First-principles data

- Au7AgSn2Sb2 in C2/m, Ge substituting for Sn, 1 in 8: PBEsol density of states N(E) averaged over approximately EF ± 0.4 eV 0.378 states/eV per atom
- cubic Ti2C, P at the C position, x_P = 12.5%: BEEF-vdW density of states N(E) averaged over approximately EF ± 0.4 eV 0.649 states/eV per atom